First-principles data

LaMg6Ni6 (space group Immm) was studied in r²SCAN, where its absorptive part of the interband relative permittivity at 3 eV equals 14 and its absorptive part of the interband relative permittivity at 5 eV equals 4.0.